A15 Nb3Sn (space group Pm-3n) by r2SCAN+rVV10 => cohesive energy 6.20 eV per atom
monoclinic GaTe (space group C2/m, No. 12) by r2SCAN+rVV10 => cohesive energy 3.18 eV per atom
Th₃Si₂ (space group P4/mbm, No. 127) by DFT-r2SCAN => cohesive energy 6.11 eV per atom
Bi₂Ge₃O₉ (space group P6₃/m, No. 176) by DFT-r2SCAN => cohesive energy 4.63 eV per atom
rocksalt HfC (space group Fm3̄m, No. 225) by r2SCAN+rVV10 => cohesive energy 8.32 eV per atom; vs expt.: cohesive energy 380 kcal/mol
NaCl-type BaS by r2SCAN+rVV10 => cohesive energy 5.10 eV per atom; vs expt.: cohesive energy 226 kcal/mol (298 K)
Li2CdGeS4 (space group Pmn21) by r2SCAN+rVV10 => cohesive energy 3.61 eV per atom
AlNb₄C₃ MAX phase by DFT-r2SCAN => cohesive energy 7.16 eV per atom